## LaIr2Ge2 (lanthanum iridium germanide) (space group P4/nmm), (111) facet
r²SCAN results
surface formation energy: 1.42 J m-2

## RbNb3Mo2O14 (space group R-3m), (0001) surface
r²SCAN results
remark: may be polar
surface formation energy: 0.64 J m-2

## Al5As3SeS2 (space group Pmc21), (110) facet
r²SCAN+rVV10 results
surface formation energy: 0.69 J m-2

## intermetallic ScRh5Al7 (space group Imm2), (101) facet
GGA-PBEsol results
surface formation energy: 1.69 J m-2